Computed values

formula & symmetry & case & theory & remark & result \\
\hline
NbWSe$_{4}$ & P$\bar{6}$m2 & neutral V$_{\mathrm{Se}}$ (next to 3 W), 24-atom host supercell & rVV10 & - & average outward breathing displacement of the defect's nearest neighbours -0.072 Å; maximum host-atom displacement 0.085 Å \\
hexagonal-diamond germanium & P6$_{3}$/mmc & neutral V$_{\mathrm{Ge}}$, 48-atom host supercell & PBEsol & - & average outward breathing displacement of the defect's nearest neighbours -0.430 Å; maximum host-atom displacement 0.490 Å \\
EuCoPdAl$_{9}$ & P$\bar{6}$m2 & neutral V$_{\mathrm{Al}}$ (2-fold site), 24-atom host supercell & PBEsol & doubtful: a label or description may not fit the structure that was computed & average outward breathing displacement of the defect's nearest neighbours -0.034 Å \\
CrMnO$_{4}$ & Cmmm & neutral V$_{\mathrm{O}}$ (next to 1 Cr and 2 Mn), 24-atom host supercell & PBEsol & - & average outward breathing displacement of the defect's nearest neighbours 0.171 Å; maximum host-atom displacement 0.272 Å \\
ordered Ga$_{0.2}$Al$_{0.8}$P & I$\bar{4}$ & neutral V$_{\mathrm{P}}$ (next to 4 Al), 30-atom host supercell & PBE & - & average outward breathing displacement of the defect's nearest neighbours -0.219 Å; maximum host-atom displacement 0.272 Å \\
TaWSSe$_{3}$ & P3m1 & neutral V$_{\mathrm{S}}$, 24-atom host supercell & rev-vdW-DF2 & - & average outward breathing displacement of the defect's nearest neighbours 0.200 Å; maximum host-atom displacement 0.365 Å \\
ordered Ga$_{0.5}$Al$_{0.5}$Sb & Cm & neutral Al$_{\mathrm{Ga}}$, (11$\bar{2}$0)-oriented, in-plane biaxial strain of -1.5%, supercell size 32 atoms & PBE & - & average outward breathing displacement of the defect's nearest neighbours 0.005 Å; maximum host-atom displacement 0.011 Å \\
Cd2AsBr & P3m1 & neutral Br vacancy, 36-atom cell & PBEsol & - & average outward breathing displacement of the defect's nearest neighbours 0.194 Å; maximum host-atom displacement 0.277 Å \\